DFT results

Calculations on SiH2Cl2 on the hydroxylated (0001) face of alpha-phase Al2O3 bearing 15.3 bridging OH nm⁻² (molecular adsorbate, areal density 0.73 nm⁻²) with RPA+rSE@PBEsol//r²SCAN+rVV10 (remark: not checked against measurements; probably bound too strongly, as single excitations are large; a bond of the surface opens) yield an adsorption energy (negative if bound) of -0.42 eV. Calculations on EtSH adsorbed on α-cristobalite SiO2(101) with 2.4 OSiMe3 and 2.4 OH per nm² (molecular adsorbate, areal density 0.61 nm⁻²) with RPA@PBEsol//r²SCAN+rVV10 (remark: not checked against measurements; one of several forms of this termination) yield an adsorption energy (negative if bound) of -0.35 eV. Calculations on NF3 adsorbed on Si(100)-(2×1), with one Cl on each dimer atom (coverage 0.85 per nm², intact) with rev-vdW-DF2//r²SCAN+rVV10 (remark: not checked against measurements; at best metastable, as a reacted form is lower in r2SCAN+rVV10) yield an adsorption energy (negative if bound) of -0.12 eV. With RPBE-D3//r²SCAN+rVV10, we obtain for CHF3 on the (001) face of fluorinated monoclinic HfO2 with 7.6 bridging F/nm² (molecular adsorbate, areal density 0.95 nm⁻²) (remark: not checked against measurements; one of several forms of this termination; the surface is metastable, as it has a lower form) an adsorption energy (negative if bound) of -0.33 eV. Calculations on EtSH/NiAl(110) (clean surface) (molecular adsorbate, areal density 1.08 nm⁻²) with r²SCAN+rVV10 (remark: this method missed its lab check) yield an adsorption energy (negative if bound) of -0.82 eV. With rev-vdW-DF2, we obtain for Ru(10-15) with adsorbed HCN (remark: this method missed its lab check) an adsorption energy (negative if bound) of -2.68 eV and a formation energy (against CH4(g), NH3(g) and H2(g)) of 0.53 eV. With RPBE-D3//r²SCAN+rVV10, we obtain for AlMe3 adsorbed on fluorinated bixbyite Y2O3(111), with 9.3 F per nm² (molecular adsorbate, areal density 0.52 nm⁻²) (remark: not checked against measurements; one of several forms of this termination; counts from the monomer, though the vapour can be largely dimers) an adsorption energy (negative if bound) of -1.64 eV. With RPBE-D3//r²SCAN+rVV10, we obtain for SiMe3(NEt2) adsorbed on hydroxylated anatase TiO2(001), with 4.7 terminal OH per nm² (coverage 0.78 per nm², intact) (remark: not checked against measurements; the real surface's reconstruction is left out; at best metastable, as a reacted form is lower in r2SCAN+rVV10) an adsorption energy (negative if bound) of -0.85 eV. With rev-vdW-DF2, we obtain for cyclo[CH2CH2CH2CH2CHCH]* on Ir(111) (remark: this method missed its lab check) an adsorption energy (negative if bound) of -1.37 eV and a formation energy (against CH4(g) and H2(g)) of 3.86 eV. Calculations on Si-precovered Mo(110) (14.3 Si per nm²) with adsorbed MoOI3 (1.12 nm² of surface per periodic cell) with rev-vdW-DF2 (remark: this method missed its lab check on clean surfaces) yield an adsorption energy (negative if bound) of -3.16 eV.